Simulation summary

Q: What does a mean-field microkinetic model on RPBE//rev-vdW-DF2 (worse than guessing on published processes) give for thermal ALD of Rh on Rh(111) from Rh(hfac)(CO)2, then AlH3(N(CH3)3) (doses: 10 Pa for 2 s then 100 Pa for 10 s, with 5 s purges, hfac: hexafluoroacetylacetonate) (remark: this model missed its lab check; the model has no sink for the precursor's carbon, so any that stays limits growth; no growth of Rh, with solid RhAl favoured; that may be false, as this functional puts deposition too far uphill; the co-reactant alone keeps depositing its own metal)?
A: The net Rh loading per cycle at T = 100 °C is 0.00 atoms/nm².